Calculated properties

| Compound | Method | Calculated energy band gap [eV] |
|---|---|---|
| stannite-type Cu2ZnGeTe4 | PW91 | 0.00 |